DFT results

Q: What does r²SCAN+rVV10 give for a free-standing (100) film of 6 cation layers cut from polar orthorhombic (Pca21) ZrO2 (polar axis c, 1×2 cell, bare, doped with 1 Nb for Zr and 1 N for O per 51 Å² cell, dopants in the outermost cation layer) (remark: not checked against measurements; the k-mesh can miss a band edge)?
A: The ionization energy (IE) on the side nearer the dopant atoms is 7.33 eV, the IE (face away from the dopants) is 7.54 eV, the surface electron affinity on the side of the slab closer to the dopants is 3.79 eV, the electron affinity (EA) at the face farther from the dopants is 4.00 eV and the theoretical band-gap energy (counting any surface states) is 3.5 eV.